Simulation summary

formula	symmetry	case	functional	remark	result
rutile TiO2 with 1 Sn for Ti in 8 formula units	-	(110) film clamped to the lattice of MoO2, space group Cm, the ideal rutile cell's axes a ≤ b	LDA	the same calculation in PBEsol on the r2SCAN+rVV10 structure missed its lab check	high-frequency dielectric constant along a 6.18; b-axis optical permittivity 6.18; ε_∞ along c 7.60
Si(111)-Br surface	-	reaction H(g) + Br* → HBr(g) (abstraction by a radical) at a surface Si atom, 1.15 nm² surface cell	RPBE//r²SCAN+rVV10	not checked against measurements	adsorption energy before reaction (negative if bound) -0.34 eV; E_rxn (separated products vs. separated reactants) -1.00 eV; reaction energy excluding product desorption (separated reactants to adsorbed products) -0.82 eV; desorption energy E_des (gaseous product) -0.17 eV
F on O's site in amorphous In-Ga-Zn oxide (In:Ga:Zn = 2:3:1)	-	at an O site originally bonded to Ga at 1.85 Å, Ga at 2.02 Å, In at 2.09 Å	r2SCAN	a learned potential made the glass; not checked against measurements; one site in one model	energy of the oxygen vacancy filling reaction with half a molecule of F2 (defect charge 0 unfilled and +1 filled, Fermi level at the conduction band minimum, negative if favoured) -4.86 eV; energy of the oxygen vacancy filling reaction with half a molecule of F2 (defect charge +2 unfilled and +1 filled, Fermi level at the conduction band minimum, negative if favoured) -4.14 eV
CuAl2	I4/mcm, no. 140	Mo_Al-O_i pair, theta phase, supercell of 96 atoms when defect-free	r2SCAN	not checked against measurements; the interaction reaches far, so further shells and periodic images may matter; only an order of magnitude, with no vibrational entropy	log10 of the equilibrium association constant K = [XY]/([X][Y]) in dilute solution at 100 °C (pair and free-solute concentrations per host atom) 4.3; log10 of the equilibrium association constant K = [XY]/([X][Y]) in dilute solution at 400 °C (pair and free-solute concentrations per host atom) 2.7
Mo	Im-3m, no. 229	kink in a ledge lying along [1-11] on the (110) surface plane, for the molybdenum atom having 11 neighbors in a 3.25 Å radius, on the unreconstructed high-index (17 14 -5) face with one kink every 11.7 Å and 9.1 Å wide terraces	PBEsol	-	displacement u_⊥ from the bulk lattice site (normal to the vicinal plane, positive outwards) -0.01 angstrom; average relative bond-length change Δd/d_bulk -0.8 %; centroid of the occupied d-projected DOS with respect to E_F -2.48 eV
a free-standing (110) film of 16 cation layers cut from rock salt (Fm-3m) AlN	-	bare	r²SCAN+rVV10	not checked against measurements	mean cation Bader charge Q_B in cation layer 7 from the surface, averaged over the upper and lower faces 2.47 e; mean cation Bader charge Q_B in cation layer 8 from the surface, averaged over the upper and lower faces 2.47 e
bulk SrF2	Fm-3m	etch reaction SrF2(s) + Hacac(g) → SrF(acac)(g) + HF(g)	ωB97M-V//r²SCAN+rVV10	only r2SCAN+rVV10 has a lab check's verdict	ΔE_overall per atom removed 4.05 eV
hydroxylated monoclinic ZrO2(-111), with 4.5 bridging OH per nm²	-	surface O atom (bonded to 2 H and Zr; donating an H bond to S; 1.0 Å above the adsorbate-free surface's top heavy atom) beside reacted EtSH (split into C2H5S (on Zr) and H (on O)), coverage 0.75 per nm²	r²SCAN+rVV10	other products may be lower	d_min(O–H) 0.97 angstrom; longest O–H bond length 1.00 angstrom; d(O–Zr) 2.31 angstrom; H···S hydrogen-bond length (as donor) 2.14 angstrom
an O vacancy in amorphous Ga-Zn oxide (Ga:Zn = 1:5)	-	150-atom sample no. 3	HSE06 (relaxed in HSE06) + transition-state theory with r²SCAN prefactors	a learned potential made the glass; not checked against measurements	E_a of defect diffusion in charge state +2, 100–400 °C 1.78 eV; log10 of the diffusion pre-exponential factor D_0 in cm²/s, charge state +2, 100 to 400 °C -1.9
OH-terminated amorphous HfO2 (6.7 OH nm⁻²)	-	reaction CH3O3S* + H* → MeSO3H at a full inhibitor layer of methanesulfonic acid (bound by MeSO3H + OH* → CH3SO3* + H2O; 4.2 per nm²), 1.19 nm² supercell	r²SCAN+rVV10	this method missed its lab check on layers' densities and losses; a higher saddle may lie on the way; one patch of a glass that a learned potential made	activation energy 1.34 eV
an isolated pair of neutral Cu and As atoms	-	lowest electronic state found, classical scattering by the repulsive part of the potential, by centre-of-mass energy	scalar-relativistic LDA	not checked against measurements	cross section for momentum transfer at an energy of 100 eV 3.56 Å²; cross section for momentum transfer at an energy of 300 eV 2.30 Å²; cross section for momentum transfer at an energy of 1000 eV 1.27 Å²; cross section for momentum transfer at an energy of 3000 eV 0.644 Å²
gas-phase dissociation CH2NMe2 → NMe2 + CH2	-	parent molecule: dimethylaminomethyl radical	B2GP-PLYP-D3(BJ)//ωB97X-D3(BJ)	not checked against measurements	bond dissociation energy (BDE) at 0 K 4.07 eV
splitting of chemisorbed SiH3Br into adsorbed SiH3 and a bromine adatom on Si-terminated Mo5Si3(110)	-	-	harmonic transition-state theory on RPBE//rev-vdW-DF2	the barrier may be too low, as DFT didn't follow the whole path; it probably has a faster way to split	log10 of the forward rate constant in s⁻¹ at 200 °C 5.3; log10 of the forward rate constant in s⁻¹ at 300 °C 6.6; log10 of the forward rate constant in s⁻¹ at 400 °C 7.5; log10 of the reverse reaction rate per site in s⁻¹ at unit coverages and 300 °C -0.9; log10 of the reactive sticking coefficient at 300 °C -5.4
decomposition step of surface-bound cyclic C(CH2CH3)CHCH(O)CHCH to cyclic C(CHCH3)CHCH(O)CHCH plus adsorbed H on Ru(10-11)	-	-	RPBE//rev-vdW-DF2	not checked against measurements	reaction energy with each species adsorbed separately -0.37 eV
adsorbate-free W(110) surface	-	ordered monolayer of the phosphonic acid C12H11O3P (R-PO(OH)2 → RPO3H* + ½ H2, R = biphenyl-4-yl), molecules packed at 4.04 per nm², 2 to a cell	rev-vdW-DF2	this kind of calculation missed its lab check; such tilts were far too large	mean polar angle of the tail axes w.r.t. the surface normal 14 °
single adsorbed copper atom on (110)-oriented tantalum strained 3% in biaxial tension	-	-	transition-state theory on PBEsol with r²SCAN+rVV10's prefactor	not checked against measurements	surface-diffusion hop rate per path, lowest-barrier direction, 25 °C 910000 s⁻¹; surface-diffusion hop rate per path, lowest-barrier direction, 100 °C 1.5e+07 s⁻¹; surface-diffusion hop rate per path, lowest-barrier direction, 250 °C 3.6e+08 s⁻¹; surface-diffusion hop rate per path, lowest-barrier direction, 400 °C 2.1e+09 s⁻¹
α-quartz SiO2(0001) at a coverage of 9.7 F nm⁻²	-	etch step (*O)2SiF2 + CHF3(g) → (*O)SiF3 + *OCHF2 (CHF3 breaking the Si-O back bond), 1.44 nm² surface cell	r²SCAN+rVV10	charges from the smooth valence density	Bader charge Q_B (reacting O, TS) -1.52 e; Bader charge Q_B (reacting Si, TS) 3.29 e; Bader charge Q_B (reacting C, TS) 1.67 e; Bader charge Q_B (reacting F, TS) -0.84 e
amorphous In2O3 (a-In2O3)	-	In atom (neighbours O at 2.09, 2.10, 2.16 and 2.18 Å; nearest metal In at 3.31 Å; 1.98 Å from the defect) with the most spin in its sphere at an O vacancy (charge +1; the missing O was bonded to 4 In; nearest metals In at 2.0 Å, In at 2.2 Å, In at 2.3 Å, In at 2.7 Å and In at 3.4 Å)	HSE06 on r²SCAN geometries	a learned potential made the glass; it may ionize in a larger cell; this form is never the stable one in HSE06	local s spin magnetization inside the PAW sphere 0.067 electrons; p-orbital spin population in the atom's PAW sphere 0.044 electrons; d-projected spin population within the atomic PAW sphere 0.008 electrons
amorphous Ta2O5 between TiN(001) electrodes	-	mean line of the regular Ti atoms inside the electrode in a stack	LAK ΔSCF on r²SCAN geometries	one small model of the interface	titanium 2p3/2 photoelectron binding energy E_b below the Fermi level, calibrated to one experimental reference line 454.99 eV
Li–Tc pair (neutral atoms, isolated)	-	lowest unrestricted SCF solution located	scalar-relativistic r²SCAN	-	⟨S²⟩ value at R = 0.1 Å 2.00; ⟨S²⟩ value at R = 0.125 Å 2.00; ⟨S²⟩ value at R = 0.15 Å 2.00; ⟨S²⟩ value at R = 0.2 Å 2.00; ⟨S²⟩ value at R = 0.25 Å 2.00; ⟨S²⟩ value at R = 0.3 Å 2.00
In–As bond cleavage in InCl2(H2O)-AsH2 (a cluster model of InAs) by H3PO4 in aqueous solution	-	3 extra explicit H2O, [etchant] = 1 M, incoming ligand coordinates to the metal first	ωB97M-V/C-PCM//B3LYP-D4	this method missed its lab check; the metal has fewer neighbors than in many solids, so may react far more easily than its film; the metal may hold too few waters; ωB97M-V's barriers on metals are below measured ones	maximum Gibbs energy rise from the reactants or any minimum to a later transition state at 25 °C 77.5 kJ mol⁻¹; log10 of the per-bond transition state theory rate in s⁻¹ at 25 °C in 1 M etchant -0.8
amorphous indium gallium oxide with an atomic In:Ga ratio of 3:1	-	O atom (bonded to 2 In and 1 Ga; 3.09 Å from the defect) at interstitial H (charge -1; as H on metal; nearest metals Ga at 1.5 Å, Ga at 3.0 Å, In at 3.0 Å, Ga at 3.1 Å and Ga at 3.2 Å)	HSE06 on r²SCAN geometries	such values missed their lab check; a learned potential made the glass; usually not the lowest form at this charge	¹⁷O C_Q 5.16 MHz
ZnInGaO4	R3m	Sb on Zn's site, ordered model, charge +3, no free-carrier scattering, 1e20 defects/cm³, averaged over directions	PBEsol (partly with r²SCAN force constants) + T-matrix and Boltzmann transport	the same calculation in r2SCAN missed its lab check on dopants that give free carriers; the defect's scattering is probably a little low; the real, disordered material conducts heat much less well	300 K lattice thermal conductivity with phonon MFPs boundary-limited to 20 nm 4.37 W m⁻¹ K⁻¹; 300 K lattice thermal conductivity with phonon MFPs boundary-limited to 100 nm 7.08 W m⁻¹ K⁻¹; 300 K lattice thermal conductivity with phonon MFPs boundary-limited to 1000 nm 11.7 W m⁻¹ K⁻¹
Si-N bond breaking by HF2⁻(aq) in SiCN modeled as a Si(NH2)3-NHSi(CH3)3 cluster	-	extra explicit waters: 3, etchant: 1 M, mechanism: associative	LC-ωPBE-D3(BJ)/SMD//B3LYP-D4	this method missed its lab check; the change with temperature is unreliable; probably overstates the barrier, as another protonated group would leave first; ωB97M-V's Si-N barriers are far below those from measured etch rates	log10 of the per-bond transition state theory rate in s⁻¹ at 80 °C in 1 M etchant 6.5